First-principles data

Formula  Symmetry  Method  Remark  Energy relative to the Pmn21 structure [meV/atom]
Pb<sub>2</sub>SSe  R-3m  LDA  doubtful: it includes the strain energy of another functional's geometry  -9.46